DFT results

YCuMgSe3 in #11
functional: r2SCAN
mean vibrational wavenumber of the Y sublattice: 131 1/cm
mean vibrational wavenumber of the Cu sublattice: 127 1/cm
mean vibrational wavenumber of the Mg sublattice: 202 1/cm
mean vibrational wavenumber of the Se sublattice: 139 1/cm

ZnV2O6 in P-1
functional: r2SCAN
specific heat cv at 298 K: 0.621 J/(g K)